Calculated properties

At the DFT-HSE06 level, Lu2O2(O2) (Fmmm) shows a calculated minimum vertical gap between the valence and conduction bands of 4.96 eV.

At the DFT-HSE06 level, Na2PtH4 (I4/mmm) shows a calculated minimum vertical gap between the valence and conduction bands of 3.23 eV.

At the DFT-HSE06 level, ordered Cs0.875Na0.125Pb (Pa-3) shows a calculated minimum vertical gap between the valence and conduction bands of 1.41 eV and a calculated fundamental gap including spin–orbit effects of 1.12 eV.

According to DFT-HSE06, B3 magnesium selenide has a calculated minimum vertical gap between the valence and conduction bands of 3.67 eV and a calculated fundamental gap including spin–orbit effects of 3.53 eV. In the lab, it shows a band gap of 4.05 eV (zinc blende, 300 K) and a band gap of 4.0 eV (zincblende).

According to rev-vdW-DF2, tetraphosphorus triselenide (R3m) has a calculated minimum vertical gap between the valence and conduction bands of 1.20 eV.

At the DFT-HSE06 level, aluminum antimonate (I4_1md) shows a calculated minimum vertical gap between the valence and conduction bands of 3.57 eV, a calculated fundamental gap including spin–orbit effects of 3.58 eV, a density of 5.79 g/cc and a signed distance to the hull of all other phases (positive above) of -109 meV atom⁻¹.

At the DFT-HSE06 level, BeSiS3 (C222_1) shows a calculated minimum vertical gap between the valence and conduction bands of 3.85 eV.

According to DFT-HSE06, KMg2BiSe (P2_1/c) has a calculated minimum vertical gap between the valence and conduction bands of 1.36 eV.

At the DFT-HSE06 level, ordered K1.5Na0.5MgGeO4 (Pca2_1) shows a calculated minimum vertical gap between the valence and conduction bands of 5.50 eV.

According to DFT-HSE06, (NO)F·4HF (Cc) has a calculated minimum vertical gap between the valence and conduction bands of 5.76 eV.

At the DFT-HSE06 level, PdRe2O8 (Fddd) shows a calculated minimum vertical gap between the valence and conduction bands of 3.10 eV.

At the DFT-r2SCAN level, NbNF (I4_1md) shows a calculated minimum vertical gap between the valence and conduction bands of 0.40 eV.

At the DFT-HSE06 level, InGaO3 (R-3) shows a calculated minimum vertical gap between the valence and conduction bands of 3.58 eV. In experiments on InGaO3 (β-Ga2O3 type, C2/m), the band gap is 3.3 eV (approximate).

At the rev-vdW-DF2 level, yttrium(III) telluride (P2/m) shows a calculated minimum vertical gap between the valence and conduction bands of 0.12 eV.

At the DFT-HSE06 level, RbAgSe2 (P4/mbm) shows a calculated minimum vertical gap between the valence and conduction bands of 1.63 eV.

According to DFT-HSE06, 2H-LiNbSe2 has a calculated minimum vertical gap between the valence and conduction bands of 1.75 eV, a calculated fundamental gap including spin–orbit effects of 1.00 eV and a density of 5.99 g/cc.

According to r²SCANh, PbVO3 (P4mm) has a calculated minimum vertical gap between the valence and conduction bands of 2.67 eV, a density of 7.47 g/cc and a signed distance to the hull of all other phases (positive above) of 3 meV atom⁻¹.

At the DFT-HSE06 level, Au3NbTe4 (Fmm2) shows a calculated minimum vertical gap between the valence and conduction bands of 1.31 eV.

At the DFT-HSE06 level, CuBO2 (I-4m2) shows a calculated minimum vertical gap between the valence and conduction bands of 3.34 eV.

According to DFT-HSE06, Ba2Te7O16 (C2) has a calculated minimum vertical gap between the valence and conduction bands of 4.01 eV, a calculated fundamental gap including spin–orbit effects of 3.90 eV, a density of 4.58 g/cc and a signed distance to the hull of all other phases (positive above) of 69 meV atom⁻¹.

According to DFT-HSE06, InGaTe3Se2 (Cm) has a calculated minimum vertical gap between the valence and conduction bands of 1.16 eV.

At the DFT-HSE06 level, ZnPt2O5 (Pmn2_1) shows a calculated minimum vertical gap between the valence and conduction bands of 2.14 eV, a density of 10.30 g/cc and a signed distance to the hull of all other phases (positive above) of 24 meV atom⁻¹.

At the DFT-HSE06 level, Tl2CdSnTe4 (I-42m) shows a calculated minimum vertical gap between the valence and conduction bands of 1.10 eV and a calculated fundamental gap including spin–orbit effects of 0.89 eV.

According to DFT-HSE06, InSbS3 (P21/m) has a calculated minimum vertical gap between the valence and conduction bands of 2.34 eV.